First-principles data

Calculations on thorium diffusion along the CSL heterointerface of Ir(111) and Ta-terminated TaN(0001) in the WC structure (surface cell ratio 16:13, misorientation 13.9°, ε1 = 2.7% and ε2 = 2.7% in TaN) with RPBE (remark: the same calculation in r2SCAN missed its lab check; an idealized interface) yield a migration barrier of the pair of substitutional Th and a vacancy on Ir sites (along [-101]) of 2.43 eV and a migration barrier of the pair of substitutional Th and a vacancy on Ir sites (along [1-21]) of 2.43 eV. Calculations on IrF6(a) → IrF5(a) + F(a) on the Ir(211) surface with a preadsorbed aluminum density of 3.7 atoms/nm² (simulation cell of 1.09 nm² in the surface plane) with harmonic transition-state theory on rev-vdW-DF2 (remark: this method missed its lab check on clean surfaces' barriers; the surface itself rearranges; it may split as it lands; may be too fast, as any rise to the separated fragments isn't counted) yield a log10 of the forward rate constant in s⁻¹ (200 °C) of 12.3, a log10 of the forward rate constant in s⁻¹ (300 °C) of 12.3 and a log10 of the forward rate constant in s⁻¹ (400 °C) of 12.3. Calculations on the formation of [Rh(C2H3N3)(H2O)5]³⁺ from [Rh(H2O)6]³⁺ and C2H3N3 in water with loss of H2O (ligand, in any protonation state: 1,2,4-triazole) with LC-ωPBE-D3(BJ)/SMD//B3LYP-D4 with no outer waters (remark: the same calculation in ωB97M-V/SMD missed its lab check; the method's mean absolute error on like measurements is 10.4 log units) yield a log10 of the binding constant at 25 °C of 11.9. Calculations on AlAs (F-43m) with Ge on 6.25% of the As sites (1.4×10²¹ cm⁻³) (periodic array of neutral dopants, at the undoped r2SCAN lattice, no spin-orbit coupling) with TASK on r2SCAN geometries (remark: not checked against measurements) yield a shift on doping of the lowest level into which the valence band edge splits of -0.484 eV, a spectral weight of the lowest level into which the valence band edge splits of 19 %, a shift on doping of the second-lowest level into which the valence band edge splits of 0.323 eV and a spectral weight of the second-lowest level into which the valence band edge splits of 80 %. Calculations on the reaction Y-O + NH3 → Y-NH2 + H-O of one molecule with one Y-O bond in Y2O3 (amorphous) (one typical site with d(Y–O) = 2.44 Å, CN(attacked Y) = 6 O, CN(leaving O) = 4 Y, ∠Y–O–Y = 100°, 106° and 142° to this bond) with transition-state theory on r2SCAN+rVV10 (remark: not checked against measurements; a learned potential made the glass; other bonds change too; the search is unsure in glasses with a metal; includes the molecule's move from another atom, where it may react more easily; the attacked bond doesn't fully break; no tunnelling or back reaction) yield a log10 of the rate constant in s⁻¹ (once the molecule is beside the bond, 400 °C) of 2.7 and a log10 of the rate constant in s⁻¹ (once the molecule is beside the bond, 900 °C) of 7.2. Calculations on a Cl atom (in C2H3Cl2HfO2; bonded to Hf; one of 2 alike) of the adsorbed product of the step O-HfCl3* + AcOH → O-HfCl2(OAc)* + HCl (earlier: HfCl4 binds at O-H and loses Cl as HCl) on (101) surface of α-cristobalite SiO2 with a single-silanol density of 4.9 nm⁻² (θ = 0.61 nm⁻²) with HSE06 ΔSCF on r2SCAN+rVV10 geometries (remark: its lab check passed, but had no case like this; the product may have lower forms) yield a core-level Cl 2p3/2 binding energy (from the vacuum level of the adsorbate-free surface, calibrated to one measured line) of 204.77 eV. With PBEsol ΔSCF on r2SCAN+rVV10 geometries, we obtain for a C atom (bonded to 3 H and N; 1.5 Å above the adsorbate-free surface's top heavy atom; one of 2 alike) of intact adsorbed Hf(NEtMe)4 on pristine bixbyite-type In2O3(111) (θ = 0.56 nm⁻²) (remark: its lab check passed, but had no case like this) a core-level C 1s binding energy (from the vacuum level of the adsorbate-free surface, calibrated to one measured line) of 290.90 eV. With TASK on r2SCAN geometries, we obtain for AlSb (F-43m) with Ge on 3.12% of the Sb sites (5.4×10²⁰ cm⁻³) (periodic array of neutral dopants, at the undoped r2SCAN+rVV10 lattice, no spin-orbit coupling) (remark: not checked against measurements) a Fermi level below the valence band edge (undoped host with as many holes in jellium) of 0.181 eV. With HSE06 on r2SCAN geometries, we obtain for an O atom (bonded to 2 Ga and 1 Zn; 3.14 Å from the defect) at interstitial H (charge -1; as a hydroxyl; nearest metals Ga at 2.4 Å, Ga at 2.6 Å, Ga at 2.9 Å, Zn at 3.0 Å and Ga at 3.1 Å) in amorphous Ga-Zn mixed oxide with a molar Ga-to-Zn ratio of 2:1 (remark: such values missed their lab check; a learned potential made the glass; metals trap two of the electrons) a quadrupole coupling C_Q of ¹⁷O of -2.92 MHz. With harmonic transition-state theory on rev-vdW-DF2, we obtain for the reaction MoH2Cp2* → MoH2(Cp)* + (Cp)* on Mo/Si-terminated tetragonal MoSi2(110) (remark: this method missed its lab check on barriers) a log10 of the forward rate constant in s⁻¹ (200 °C) of 9.3, a log10 of the forward rate constant in s⁻¹ (300 °C) of 10.0, a log10 of the forward rate constant in s⁻¹ (400 °C) of 10.4, a log10 of the backward rate constant in s⁻¹ (300 °C, per site at unit coverages) of 9.0 and a log10 of the reaction probability per collision from the gas (300 °C) of 0.0. Calculations on Si-site Na in NbSi2 (space group P6222) (rich limits from the elemental reference phases or the onset of spontaneous vacancy formation, neglecting secondary compound phases) with optB86b-vdW on r2SCAN geometries (remark: not checked against measurements) yield a solution energy (Nb-rich, Na from bulk Na) of 2.32 eV and a solution energy (Si-rich, Na from bulk Na) of 3.12 eV. With ωB97M-V/SMD//B3LYP-D4, we obtain for the first transition state in the aqueous cleavage of the Sn-N bond of SnF3-NHSn(OH)3 (a cluster model of the oxidised surface of a nitride of Sn) by HCl (3 further explicit waters, etchant at 1 mol/L, its parts already together, a path on which the metal first binds the new group; at this point: Sn-Cl forms) a Sn-N Wiberg bond order (bond to the leaving group) of 0.51, an intrinsic atomic orbital charge on the central Sn of 2.06 e, an intrinsic atomic orbital charge on the leaving N of -0.94 e and a Sn-Cl Wiberg bond order (forming bond) of 0.11. Calculations on the reaction Si-O + HCl → Si-Cl + H-O of one molecule with one Si-O bond in amorphous HfSiO4 (at one 1.61 Å bond picked for a low transition state, with the attacked Si bonded to 4 O, and the leaving O to 1 Si and 1 Hf at an angle of 109° to the bond, before the molecule comes) with r2SCAN+rVV10 (remark: a learned potential made the glass) yield a Bader charge of the attacked Si of 3.23 e and a Bader charge of the leaving O of -1.46 e. With optB88-vdW//rev-vdW-DF2, we obtain for the surface step CoCl2* + H* → CoCl* + HCl* on the Al/Co-terminated CoAl(110) surface at a preadsorbed H coverage of 6.6 nm⁻² (simulation cell of 0.91 nm² in the surface plane) (remark: the same calculation in rev-vdW-DF2 missed its lab check on clean surfaces' barriers; only an estimate, as no saddle converged) an activation barrier from the separately adsorbed reactants of 1.26 eV, a reverse activation barrier from the separately adsorbed products of 0.15 eV and an energy of the transition state less that on the clean surface, both relative to the gas of -0.39 eV. Calculations on a free-standing 1.23 nm thick (001) film of PdSi (space group Pnma) (16 atomic layers, both faces Si-terminated and cut 0.73 Å above the next Pd layer, 300 K, current along [100]) with PBEsol + non-self-consistent spin-orbit coupling on rescaled r2SCAN geometries (remark: not checked against measurements) yield a ballistic conductance per width (Fermi level shifted by -0.2 eV) of 5.07 G₀/nm, a ballistic conductance per width (Fermi level shifted by -0.1 eV) of 5.10 G₀/nm, a ballistic conductance per width (Fermi level shifted by +0.1 eV) of 8.43 G₀/nm and a ballistic conductance per width (Fermi level shifted by +0.2 eV) of 8.48 G₀/nm. Calculations on the aqueous cleavage of the Ta-O bond of TaO(OH)2-OTaO(OH)2 (a cluster model of Ta2O5) by water (1 further explicit water, in pure water, hydrolysis) with ωB97M-V/SMD//B3LYP-D4 (remark: this method missed its lab check; includes the metal's uptake of water; the metal may hold too few waters; forms with a further bridge, which can be much lower, were left out) yield an electronic energy of the reactant complex relative to the separated reactants of -89.9 kJ/mol, an electronic energy of the transition state relative to the separated reactants (Ta-O breaks) of -40.5 kJ/mol and an electronic energy of the product complex relative to the separated reactants of -39.3 kJ/mol. With HSE06 on r2SCAN geometries, we obtain for GaAlAs2:Si (P-4m2, [Si] = 6.8×10²⁰ cm⁻³, 6.25% of Ga sites) (ordered-alloy model without spin-orbit coupling, periodic arrangement of neutral dopant atoms, undoped bulk r2SCAN cell dimensions) (remark: not checked against measurements) a Fermi level above the conduction band edge (undoped host with as many electrons in rigid bands) of 0.400 eV and a density of states at the Fermi level (undoped host with as many electrons in rigid bands) of 4.9e+21 per eV per cm³. With RPBE//r2SCAN+rVV10, we obtain for the etch step (*Ge)SiBr3 + HF(g) + H2O(g) → *GeH + H2O(g) + SiBr3F(g) (HF breaking the last Si-Ge back bond, with H2O as the proton's relay) on Ge(111) with a single hydrogen atom chemisorbed on each first-layer germanium atom (periodic slab with a lateral area of 1.25 nm²) (remark: not checked against measurements) a co-adsorption energy of both molecules before reaction (negative if bound) of -0.26 eV, a reaction energy (from the separated reactants to the separated products) of -1.25 eV, a reaction energy (from the separated reactants to the adsorbed products, before desorption) of -1.02 eV and a desorption energy of both gaseous products of -0.23 eV. Calculations on an In vacancy near the interface of In0.5Ga0.5As strained in-plane to the InP(001) lattice (distance into InP from interface 1: 0.8 Å, first coordination shell of 2 As and 2 P) with TASK (remark: one site in one model; one charge is only metastable; the defect moves or rebonds away from this site; not converged with the cell's size; the same calculation in HSE06 missed its lab check) yield a transition level above valence band of In0.5Ga0.5As (+3/+1) of -0.22 eV and a transition level above valence band of In0.5Ga0.5As (+2/+1) of -0.43 eV. Calculations on the reaction SiH3N(CH3)2* → N(CH3)2* + SiH3* on Co/Si-terminated CoSi(100) precovered with 2.6 acac per nm² (1.56 nm² cell, acac: acetylacetonate) with RPBE//rev-vdW-DF2 (remark: only an estimate, as no saddle converged) yield an energy of the transition state relative to the gas-phase reactant of 1.85 eV. With r²SCAN, we obtain for an O atom (bonded to 1 Al at 1.78 Å, 1 Hf at 2.10 Å and 1 Zr at 2.22 Å; bonded to the added Al; 3.7 Å into the orthorhombic Hf0.5Zr0.5O2 from the electrode's outer plane that the polarization points away from) at Al on Zr's site (3.1 Å into the orthorhombic Hf0.5Zr0.5O2 from the electrode's outer plane that the polarization points away from) in a stack of TiN(111)/o-Hf0.5Zr0.5O2/TiN(111) capacitor with 5.6 excess O atoms/nm² (remark: one small model of the interface; the oxide has a head-to-head domain wall) a Bader charge of O (ground state) of -1.50 e and a gain of electrons on the atom with a core hole (in the bands within about 1 eV of the Fermi level) of 0.00. Calculations on the band of the Si-H stretch of SiH bonded to three Si (one mode per cell) beside the reacting site before the step Si2H6(g) → SiH3* + SiH3* (at two bonded surface atoms (bare Si and bare Ge)) on otherwise H-terminated Si(110) (lateral cell size 1.3 nm²) with GGA-PBEsol yield a harmonic wavenumber of 2080 cm-1. With binary-encounter-Bethe (BEB) theory on G0W0 levels//ωB97X-D3(BJ), we obtain for gaseous MeNO2 (name: nitromethane) (remark: not checked against measurements) an electron energy at the peak of the ionization cross section of 92 eV. With r²SCAN, we obtain for Ba on Hf's site in HfZrO4 (space group P-1) (an ordered alloy) a Bader charge of the Ba atom (defect charge 0) of 1.57 e and a Bader charge of the Ba atom (defect charge -2) of 1.52 e.